At the ωB97X-D3(BJ) level, the transition state for the gas-phase silylation reaction VCl4 + SiH4 → V(SiH3)Cl3 + HCl (doublet path) shows an incipient H–Cl bond distance of 1.48 Å and a Mayer bond order of the forming H-Cl bond of 0.49.